Task: estimate the r²SCAN result for phosphorus at the coherent interface between Ir(111) and Ru(0001) (1 solute per 0.77 nm², 1:1 surface unit cell match, twist angle 0°, Ru strain 0.5% and 0.5%) (remark: not checked against measurements; an idealized interface, with no sites tried inside the Ru; the conductor would break within itself first).
Answer: free-surface segregation energy from a substitutional site in bulk Ir (negative if bound) (solute on the Ru fracture surface) -3.54 eV

Q: What does r²SCAN give for interfacial Ta in the Ir(111)/Si3N4(0001) coincidence interface (beta polymorph of Si3N4) (solute coverage 1 atom per 1.60 nm², 25:3 coincidence cell, 30° rotation, Si3N4 strained 3.2% and 3.2%) (remark: not checked against measurements; an idealized interface, with no sites tried inside the Si3N4; the fracture surfaces are metastable)?
A: The free-surface segregation energy from a substitutional site in bulk Ir (negative if bound) (solute on the Ir fracture surface) is -0.39 eV.